DFT results

With HSE06@PBE, we obtain for BaSrHf2O6 (space group P4/mmm) (-1.5% biaxial strain in the (001) plane) a calculated lowest direct bandgap of 5.671 eV. Calculations on HgLu2O4 (space group I4/mmm) with GGA-PBEsol yield a D_calc of 9.651 g/cc, an average nearest-neighbor distance ⟨dNN⟩ of 2.024 angstrom, a unit-cell edge length a of 4.234 angstrom, a c lattice constant of 11.80 angstrom and a mean distance d_avg of the 6 nearest atoms from the Hg site of 2.206 angstrom.